formula	symmetry	system	functional	remark	γ_surf [J/m²]	observed
D022 TiAl3	I4/mmm	(100) surface, 9.6 Å film	DFT (LDA)	doubtful: it includes the strain energy of another functional's geometry	2.10	-
AgCuI2 (11-20) surface	P3m1, no. 156	4.3 Å thick film	DFT (PBE)	doubtful: it includes the strain energy of another functional's geometry	0.08	-
ordered Rb0.5K0.5Cl (11-20) surface	R-3m, no. 166	11.3 Å thick film	DFT (PBEsol)	-	0.25	-
ordered In0.5Ga0.5N (11-20) surface	P3m1, no. 156	5.0 Å thick film	PET-MAD-S 1.6 (machine-learned potential)	-	1.52	-
AgCuNiSn (110) surface	F-43m, no. 216	4.4 Å thick film	DFT (LDA)	doubtful: it includes the strain energy of another functional's geometry	1.42	-
double perovskite MgLa2TiO6 (010) surface	-	11.3 Å thick film	SevenNet-0 (machine-learned potential)	-	0.96	-
Hf2TiN3 (001) surface	Immm, no. 71	9.4 Å thick film	MACE-MPA-0 (machine-learned potential)	-	2.46	-
SrZrO3	Pnma	(001) surface, 8.6 Å film	WC	doubtful: it includes the strain energy of another functional's geometry	1.23	-
Au2AgSn (001) surface	Cmcm, no. 63	9.9 Å thick film	DFT (PBEsol)	-	0.66	-
stishovite (silica)	P42/mnm, no. 136	(100) surface, 8.4 Å thick film	RPBE+D3	doubtful: it includes the strain energy of another functional's geometry	1.30	SiO2 (amorphous): mean surface energy 0.26 J/m² (siloxane (Si-O-Si) surface)
TiGeSi (001) surface	C2/c, no. 15	8.6 Å thick film	DFT (PBEsol)	-	1.93	-
Al2S3 (aluminum sulfide)	R-3c, no. 167	(10-10) surface, 7.0 Å thick film	PW91	doubtful: it includes the strain energy of another functional's geometry	0.38	-